Computed values

ZnMoO<sub>4</sub> (C2/m, no. 12)
functional: r²SCAN
mass per unit volume: 4.66 g/cm³
lab value: ZnMoO4 (P-1): density 4.34 g/cm³

Sr2ZrIrO6 (P21/c)
functional: r²SCAN
mass per unit volume: 7.06 g/cm³

FeRhNbO<sub>6</sub> (P4<sub>2</sub>nm, no. 102)
functional: r2SCAN+U
mass per unit volume: 5.86 g/cm³

La5Co2Zn (I4/mcm)
functional: r²SCAN
remark: elastically unstable
mass per unit volume: 6.75 g/cm³

La2CuAg3Sn4 (P-4m2)
functional: r²SCAN
mass per unit volume: 7.89 g/cm³

Ba<sub>2</sub>Pd (Pnnm, no. 58)
functional: r²SCAN
mass per unit volume: 4.69 g/cm³

C<sub>6</sub>H<sub>12</sub>Cl<sub>2</sub>GeSe<sub>2</sub> (Cmc2<sub>1</sub>, no. 36)
functional: r2SCAN+rVV10
mass per unit volume: 2.35 g/cm³

Sr2Pt4Sn3Bi (P-4m2)
functional: r²SCAN
mass per unit volume: 10.6 g/cm³

MnGe<sub>2</sub>F<sub>6</sub> (C2/c, no. 15)
functional: r2SCAN+U+rVV10
remark: elastically unstable
mass per unit volume: 3.71 g/cm³

Sm<sub>3</sub>CoAlS<sub>7</sub> (P6<sub>3</sub>, no. 173)
functional: r²SCAN
mass per unit volume: 4.96 g/cm³

ScTi<sub>2</sub>In (Cmcm, no. 63)
functional: r²SCAN
mass per unit volume: 5.24 g/cm³

YCoRuGa<sub>2</sub> (I-4m2, no. 119)
functional: r²SCAN
mass per unit volume: 7.57 g/cm³

Mg<sub>2</sub>Zn<sub>3</sub>Al (Fmmm, no. 69)
functional: r²SCAN
mass per unit volume: 4.42 g/cm³

CaCuSn<sub>2</sub> (Cmcm, no. 63)
functional: r²SCAN
mass per unit volume: 5.91 g/cm³

Ta4VMn5 (P4/mmm)
functional: r²SCAN
mass per unit volume: 12.4 g/cm³

Bi<sub>3</sub>AsTe<sub>3</sub>S<sub>3</sub> (R3m, no. 160)
functional: r2SCAN+rVV10
mass per unit volume: 6.83 g/cm³

Ba<sub>5</sub>Si<sub>8</sub>O<sub>21</sub> (C2/c, no. 15)
functional: r²SCAN
mass per unit volume: 3.88 g/cm³
lab value: Ba5Si8O21 (C2/c): density 3.93 g/cm³ (Eu-doped)

Ba<sub>2</sub>SrUO<sub>6</sub> (Fm-3m, no. 225)
functional: r²SCAN
mass per unit volume: 6.53 g/cm³

Na<sub>2</sub>TcF<sub>6</sub> (P-3m1, no. 164)
functional: r²SCAN
mass per unit volume: 3.71 g/cm³

PdO<sub>2</sub> (R-3m, no. 166)
functional: r2SCAN+rVV10
remark: elastically unstable
mass per unit volume: 5.90 g/cm³
lab value: PdO2 (rutile, P42/mnm): density 7.44 g/cm³ (powder, pycnometric)

Ca2NiIr3As4 (P-4m2)
functional: r²SCAN
mass per unit volume: 9.44 g/cm³

Cs<sub>2</sub>Pb<sub>3</sub>Br<sub>8</sub> (C2/m, no. 12)
functional: r2SCAN+rVV10
remark: elastically unstable
mass per unit volume: 4.53 g/cm³

Ba<sub>8</sub>InAl<sub>2</sub> (Immm, no. 71)
functional: r²SCAN
mass per unit volume: 4.41 g/cm³

RbNpS3 (Pm-3m)
functional: r2SCAN+rVV10
mass per unit volume: 5.03 g/cm³